Computed values

Task: estimate the transition-state theory on r²SCAN+rVV10 result for the reaction O-NbF4* + H2O → O-NbF3(OH)* + HF (co-reactant's ligand exchange; following O-H* + NbF5 → O-NbF4* + HF; the grafted Nb is bonded to one O and one OH of the surface) on hydroxylated α-cristobalite SiO$_2$(101) (single silanols, 4.9 OH/nm²) (1.63 nm² cell) (remark: this method missed its lab check on barriers; the products lie above the transition state).
Answer: log10 of the rate of crossing the barrier in s⁻¹ (from the gas at 1 Torr, per free site, 200 °C) 2.4, log10 of the rate of crossing the barrier in s⁻¹ (from the gas at 1 Torr, per free site, 300 °C) 2.3, log10 of the rate of crossing the barrier in s⁻¹ (from the gas at 1 Torr, per free site, 400 °C) 2.2, log10 of the rate constant of crossing the barrier in s⁻¹ (from the adsorbed state, 100 °C) 0.9, log10 of the rate constant of crossing the barrier in s⁻¹ (from the adsorbed state, 200 °C) 3.2 and log10 of the rate constant of crossing the barrier in s⁻¹ (from the adsorbed state, 300 °C) 4.8